Calculated properties

Compound; Symmetry; Method; Result
AgAl4; R-3m; BEEF-vdW; "DOS within ~0.2 eV of EF 0.310 states/eV per atom; orientationally averaged unscreened plasma frequency 8.680 eV; Drude ħω_p (ab-plane component) 8.757 eV; unscreened plasma frequency along c 8.523 eV; ρ0λ averaged over transport directions 8.457 10⁻¹⁶ Ω m²; ρλ figure of merit for basal-plane transport 8.455 10⁻¹⁶ Ω m²"
NbRuZn2; P4/mmm; HISS+SOC; "DOS within ~0.2 eV of EF 0.428 states/eV per atom; avg. Fermi velocity vF 6.698 10⁵ m/s"